Calculated properties

r2SCAN meta-GGA run on orthorhombic silver aluminium oxide finished: hole mass (harmonic mean over directions) = 2.326 m_e
mBEEF run on Sc5HfN5 (space group C2/m) finished: density of states within about 0.4 eV of the Fermi level = 0.284 states/eV per atom
DFT (PBEsol) run on Co3Pd2Fe3 (space group P3m1) finished: energy of formation = 0.13 eV per atom
MACE-MPA-0 (machine-learned potential) run on Zr2NiGa (space group P4/mmm) finished: shear modulus (Hill average) = 28.80 GPa, Young's modulus (Hill average) = 79.37 GPa, elastic constant C11 = 134.2 GPa, elastic constant C12 = 87.65 GPa, elastic constant C13 = 98.64 GPa, elastic constant C33 = 143.0 GPa